Calculated properties

Formula  Space group  Method  Result
monoclinic ZrFeF7  C2/c  r2SCAN+U+rVV10  ρ 4.12 g/cm^3; energy above the convex hull of competing phases 10 meV/atom
Fe3TaSe5  P21/m  r2SCAN+rVV10  ρ 6.44 g/cm^3; energy above the convex hull of competing phases 24 meV/atom; cohesion energy 4.61 eV atom⁻¹; density of states at the Fermi energy 0.19 per eV per atom